Calculated properties

According to HSE06 hybrid DFT, Mg2CuAlSe4 (No. 121) (+3% biaxial strain in the (100) plane) (remark: without LO-TO splitting) has a highest zone-center phonon of 351 cm-1.
At the r2SCAN meta-GGA level, LuAu4 (No. 139) (remark: without LO-TO splitting) shows a highest zone-center phonon of 170 cm-1.
According to PET-MAD-S 1.6+D3(BJ) (machine-learned potential), uzonite (As4S5) (at 1 GPa) (remark: without LO-TO splitting) has a highest zone-center phonon of 368 cm-1.
According to DFT (PBEsol), Rb3TaSeTe3 (No. 160) (remark: without LO-TO splitting) has a highest zone-center phonon of 280 cm-1.